| Compound | Symmetry | Method | Result |
|---|---|---|---|
| orthorhombic Mo$_6$NbTa$_5$ | No. 71 | r²SCAN | bare plasma frequency ω$_{pl}$ 7.60 eV; root mean square (RMS) electron velocity on the Fermi surface 8.19 ×10⁵ m/s; ρλ 7.34 ×10⁻¹⁶ Ω m²; minimum plasma frequency 7.15 eV; maximum plasma frequency 7.95 eV; ρ$_{0λ}$ along the best axis 6.71 ×10⁻¹⁶ Ω m² |
| monoclinic ZnAu$_2$Ag$_6$ | No. 12 | r²SCAN | bare plasma frequency ω$_{pl}$ 7.59 eV; root mean square (RMS) electron velocity on the Fermi surface 11.9 ×10⁵ m/s; ρλ 10.6 ×10⁻¹⁶ Ω m²; minimum plasma frequency 7.29 eV; maximum plasma frequency 7.94 eV; ρ$_{0λ}$ along the best axis 9.10 ×10⁻¹⁶ Ω m² |
| Sr2MgPt2 | Immm | r²SCAN | bare plasma frequency ω$_{pl}$ 4.63 eV; root mean square (RMS) electron velocity on the Fermi surface 6.86 ×10⁵ m/s; ρλ 16.8 ×10⁻¹⁶ Ω m²; minimum plasma frequency 3.62 eV; maximum plasma frequency 5.24 eV; ρ$_{0λ}$ along the best axis 14.2 ×10⁻¹⁶ Ω m² |
| orthorhombic In$_5$Pt$_2$La | No. 71 | r²SCAN | bare plasma frequency ω$_{pl}$ 4.53 eV; root mean square (RMS) electron velocity on the Fermi surface 7.65 ×10⁵ m/s; ρλ 19.2 ×10⁻¹⁶ Ω m²; minimum plasma frequency 3.79 eV; maximum plasma frequency 4.86 eV; ρ$_{0λ}$ along the best axis 16.5 ×10⁻¹⁶ Ω m² |
| tetragonal La$_7$SiBi$_2$N$_2$ | No. 139 | r2SCAN+rVV10 | bare plasma frequency ω$_{pl}$ 3.15 eV; root mean square (RMS) electron velocity on the Fermi surface 3.74 ×10⁵ m/s; ρλ 19.9 ×10⁻¹⁶ Ω m²; minimum plasma frequency 1.45 eV; maximum plasma frequency 3.72 eV; ρ$_{0λ}$ along the best axis 14.5 ×10⁻¹⁶ Ω m² |
| ZrTi4Rh | C2/m | r²SCAN | bare plasma frequency ω$_{pl}$ 3.10 eV; root mean square (RMS) electron velocity on the Fermi surface 2.75 ×10⁵ m/s; ρλ 15.4 ×10⁻¹⁶ Ω m²; minimum plasma frequency 2.27 eV; maximum plasma frequency 3.68 eV; ρ$_{0λ}$ along the best axis 11.7 ×10⁻¹⁶ Ω m² |
| orthorhombic In$_4$PtIrSr$_2$ | No. 38 | r²SCAN | bare plasma frequency ω$_{pl}$ 3.90 eV; root mean square (RMS) electron velocity on the Fermi surface 5.85 ×10⁵ m/s; ρλ 19.6 ×10⁻¹⁶ Ω m²; minimum plasma frequency 3.01 eV; maximum plasma frequency 4.30 eV; ρ$_{0λ}$ along the best axis 16.6 ×10⁻¹⁶ Ω m² |
| monoclinic BiCo$_2$Ti$_8$ | No. 12 | r²SCAN | bare plasma frequency ω$_{pl}$ 1.64 eV; root mean square (RMS) electron velocity on the Fermi surface 1.47 ×10⁵ m/s; ρλ 29.5 ×10⁻¹⁶ Ω m²; minimum plasma frequency 1.53 eV; maximum plasma frequency 1.77 eV; ρ$_{0λ}$ along the best axis 26.2 ×10⁻¹⁶ Ω m² |
| CrFe12Ge3 | Pm-3m | r²SCAN | bare plasma frequency ω$_{pl}$ 4.19 eV; root mean square (RMS) electron velocity on the Fermi surface 3.14 ×10⁵ m/s; ρλ 10.7 ×10⁻¹⁶ Ω m²; spin polarization of the current 52 % |
| monoclinic VCuSrSe$_3$ | No. 11 | r²SCAN | bare plasma frequency ω$_{pl}$ 0.61 eV; root mean square (RMS) electron velocity on the Fermi surface 0.94 ×10⁵ m/s; ρλ 135 ×10⁻¹⁶ Ω m²; minimum plasma frequency 0.42 eV; maximum plasma frequency 0.81 eV; ρ$_{0λ}$ along the best axis 85.1 ×10⁻¹⁶ Ω m² |
| tetragonal Ga$_5$IrRu$_4$ | No. 123 | r²SCAN | bare plasma frequency ω$_{pl}$ 6.51 eV; root mean square (RMS) electron velocity on the Fermi surface 5.58 ×10⁵ m/s; ρλ 7.97 ×10⁻¹⁶ Ω m²; minimum plasma frequency 5.72 eV; maximum plasma frequency 6.86 eV; ρ$_{0λ}$ along the best axis 6.92 ×10⁻¹⁶ Ω m² |
| orthorhombic Re$_4$LaGeSi | No. 38 | r²SCAN | bare plasma frequency ω$_{pl}$ 3.02 eV; root mean square (RMS) electron velocity on the Fermi surface 3.60 ×10⁵ m/s; ρλ 21.0 ×10⁻¹⁶ Ω m²; minimum plasma frequency 1.74 eV; maximum plasma frequency 3.80 eV; ρ$_{0λ}$ along the best axis 13.6 ×10⁻¹⁶ Ω m² |
| orthorhombic Cu$_6$Pd$_6$Sr | No. 71 | r²SCAN | bare plasma frequency ω$_{pl}$ 4.08 eV; root mean square (RMS) electron velocity on the Fermi surface 5.48 ×10⁵ m/s; ρλ 17.6 ×10⁻¹⁶ Ω m²; minimum plasma frequency 3.93 eV; maximum plasma frequency 4.31 eV; ρ$_{0λ}$ along the best axis 16.0 ×10⁻¹⁶ Ω m² |
| Au8In2Si | Cm | r²SCAN | bare plasma frequency ω$_{pl}$ 4.87 eV; root mean square (RMS) electron velocity on the Fermi surface 7.95 ×10⁵ m/s; ρλ 17.8 ×10⁻¹⁶ Ω m²; minimum plasma frequency 4.54 eV; maximum plasma frequency 5.26 eV; ρ$_{0λ}$ along the best axis 15.6 ×10⁻¹⁶ Ω m² |
| monoclinic Sn$_6$Au$_2$Pd | No. 12 | r²SCAN | bare plasma frequency ω$_{pl}$ 3.99 eV; root mean square (RMS) electron velocity on the Fermi surface 6.84 ×10⁵ m/s; ρλ 22.5 ×10⁻¹⁶ Ω m²; minimum plasma frequency 3.85 eV; maximum plasma frequency 4.18 eV; ρ$_{0λ}$ along the best axis 20.7 ×10⁻¹⁶ Ω m² |
| rhombohedral BiSb$_3$ | No. 166 | r2SCAN+rVV10 | bare plasma frequency ω$_{pl}$ 1.68 eV; root mean square (RMS) electron velocity on the Fermi surface 7.05 ×10⁵ m/s; ρλ 129 ×10⁻¹⁶ Ω m²; minimum plasma frequency 1.66 eV; maximum plasma frequency 1.69 eV; ρ$_{0λ}$ along the best axis 122 ×10⁻¹⁶ Ω m² |
| cubic Ca$_2$Ba | No. 227 | r²SCAN | bare plasma frequency ω$_{pl}$ 1.25 eV; root mean square (RMS) electron velocity on the Fermi surface 1.76 ×10⁵ m/s; ρλ 60.8 ×10⁻¹⁶ Ω m² |
| hexagonal Al$_3$Cu$_2$IrSc$_3$ | No. 189 | r²SCAN | bare plasma frequency ω$_{pl}$ 3.67 eV; root mean square (RMS) electron velocity on the Fermi surface 3.38 ×10⁵ m/s; ρλ 13.3 ×10⁻¹⁶ Ω m²; minimum plasma frequency 3.16 eV; maximum plasma frequency 4.52 eV; ρ$_{0λ}$ along the best axis 8.22 ×10⁻¹⁶ Ω m² |
| SrRu2Si2 | I4/mmm | r²SCAN | bare plasma frequency ω$_{pl}$ 2.96 eV; root mean square (RMS) electron velocity on the Fermi surface 4.16 ×10⁵ m/s; ρλ 25.4 ×10⁻¹⁶ Ω m²; minimum plasma frequency 2.64 eV; maximum plasma frequency 3.11 eV; ρ$_{0λ}$ along the best axis 22.9 ×10⁻¹⁶ Ω m² |
| orthorhombic AlCo$_4$Ge | No. 26 | r²SCAN | bare plasma frequency ω$_{pl}$ 3.51 eV; root mean square (RMS) electron velocity on the Fermi surface 3.13 ×10⁵ m/s; ρλ 15.4 ×10⁻¹⁶ Ω m²; minimum plasma frequency 2.77 eV; maximum plasma frequency 4.04 eV; ρ$_{0λ}$ along the best axis 10.8 ×10⁻¹⁶ Ω m² |
| tetragonal CuPdMg$_2$ | No. 123 | r²SCAN | bare plasma frequency ω$_{pl}$ 7.80 eV; root mean square (RMS) electron velocity on the Fermi surface 10.3 ×10⁵ m/s; ρλ 8.61 ×10⁻¹⁶ Ω m²; minimum plasma frequency 7.48 eV; maximum plasma frequency 7.96 eV; ρ$_{0λ}$ along the best axis 8.55 ×10⁻¹⁶ Ω m² |
| tetragonal Ag$_2$Pd$_5$Fe | No. 139 | r²SCAN | bare plasma frequency ω$_{pl}$ 3.33 eV; root mean square (RMS) electron velocity on the Fermi surface 3.22 ×10⁵ m/s; ρλ 21.1 ×10⁻¹⁶ Ω m²; minimum plasma frequency 2.23 eV; maximum plasma frequency 3.76 eV; ρ$_{0λ}$ along the best axis 16.4 ×10⁻¹⁶ Ω m² |
| monoclinic Au$_5$Ni$_2$La$_5$ | No. 12 | r²SCAN | bare plasma frequency ω$_{pl}$ 2.99 eV; root mean square (RMS) electron velocity on the Fermi surface 3.69 ×10⁵ m/s; ρλ 21.6 ×10⁻¹⁶ Ω m²; minimum plasma frequency 2.35 eV; maximum plasma frequency 3.52 eV; ρ$_{0λ}$ along the best axis 16.0 ×10⁻¹⁶ Ω m² |
| CaY2CBi | P4/mmm | r²SCAN | bare plasma frequency ω$_{pl}$ 3.38 eV; root mean square (RMS) electron velocity on the Fermi surface 5.01 ×10⁵ m/s; ρλ 22.0 ×10⁻¹⁶ Ω m²; minimum plasma frequency 3.25 eV; maximum plasma frequency 3.62 eV; ρ$_{0λ}$ along the best axis 20.0 ×10⁻¹⁶ Ω m² |